Calculated properties

Task: estimate the PET-OMat-S (machine-learned potential) result for tetragonal SnMg2SiP4 in I-4.
Answer: B0 63 GPa

Task: estimate the HSE result for Na2Pb2S3 in C2/m (+1.5% uniaxial strain along [001]).
Answer: calculated minimum direct band gap 2.111 eV